{"compound": "Al3NiTi2", "space_group": "P6_3/mmc, #194", "method": "LDA", "density of states within about 0.4 eV of the Fermi level [states/eV per atom]": 1.032, "largest spin moment on one atom [μB]": 0.000}
{"compound": "WVO5", "space_group": "C2/c, #15", "method": "PBEsol", "density of states within about 0.4 eV of the Fermi level [states/eV per atom]": 0.378}
{"compound": "AgRh3Ba8", "space_group": "R-3m, #166", "method": "r2SCAN", "density of states within about 0.4 eV of the Fermi level [states/eV per atom]": 0.615}
{"compound": "Al6GaP3As4", "space_group": "C2/m, #12", "system": "substitutional Zn impurity at the Al site (ZnAl) (next to 5 As and 1 P), 1 in 18", "method": "HISS", "density of states within about 0.4 eV of the Fermi level [states/eV per atom]": 0.285}
{"compound": "ordered ZnGa1.5In1.5", "space_group": "C2/m, #12", "method": "PBEsol", "density of states within about 0.4 eV of the Fermi level [states/eV per atom]": 0.387}
{"compound": "Pt8La2P", "space_group": "Cm, #8", "system": "neutral Pt-site vacancy (VPt) (site 5 of 5), 33-atom cell", "method": "SCAN+rVV10", "density of states within about 0.4 eV of the Fermi level [states/eV per atom]": 0.440}
{"compound": "ZnAu2Pd9", "space_group": "P4/mmm, #123", "system": "substitutional Co impurity at the Pd site (CoPd) (site 1 of 4), 1 in 18", "method": "HSE06", "density of states within about 0.4 eV of the Fermi level [states/eV per atom]": 0.543, "spin polarisation near the Fermi level [%]": -23.87, "net spin moment of the cell [μB]": 4.948, "largest spin moment on one atom [μB]": 2.516}
{"compound": "Mo2Ta2SSe6I", "space_group": "Cm, #8", "system": "far pair", "method": "LDA", "remark": "doubtful: the average over energy may be far from the value at the Fermi level itself, and can even change the other way", "density of states within about 0.4 eV of the Fermi level [states/eV per atom]": 0.375}
{"compound": "Co5La2B4", "space_group": "Fmmm, #69", "system": "substitutional Ru impurity at the Co site (RuCo) (site 1 of 3), 1 in 15", "method": "MS-PBEl", "density of states within about 0.4 eV of the Fermi level [states/eV per atom]": 0.358}
{"compound": "GaAgV", "space_group": "P4/nmm, #129", "system": "substitutional W impurity at the vanadium site (W_V), 1 in 8", "method": "HSEsol", "density of states within about 0.4 eV of the Fermi level [states/eV per atom]": 0.313}
{"compound": "ZnCu3", "space_group": "C2/m, #12", "system": "neutral Cu antisite on the Zn site (CuZn), 32-atom cell", "method": "SG4", "density of states within about 0.4 eV of the Fermi level [states/eV per atom]": 0.274}
{"compound": "Ge8SiC", "space_group": "Imm2, #44", "method": "r2SCAN+D3(BJ)-ATM", "density of states within about 0.4 eV of the Fermi level [states/eV per atom]": 0.068}
{"compound": "MoTiW2Te8", "space_group": "P-6m2, #187", "method": "r2SCAN+rVV10+SOC", "density of states within about 0.4 eV of the Fermi level [states/eV per atom]": 0.222}
{"compound": "V5S8 (pentavanadium octasulfide)", "space_group": "C2/m, #12", "system": "substitutional I impurity at the S site (I_S) (site 2 of 3), 1 in 16", "method": "PBEsol", "density of states within about 0.4 eV of the Fermi level [states/eV per atom]": 0.620, "spin polarisation near the Fermi level [%]": 15.13, "net spin moment of the cell [μB]": 3.09, "largest spin moment on one atom [μB]": 1.364}
{"compound": "PdZnIn4", "space_group": "P4/mmm", "system": "Sn substituting for In, 1 in 16", "method": "HSE06", "density of states within about 0.4 eV of the Fermi level [states/eV per atom]": 0.294}
{"compound": "Ga2Mg5Ca", "space_group": "Immm, #71", "system": "substitutional Si impurity at the Ga site (SiGa), 1 in 6", "method": "MS-B86bl", "density of states within about 0.4 eV of the Fermi level [states/eV per atom]": 0.362}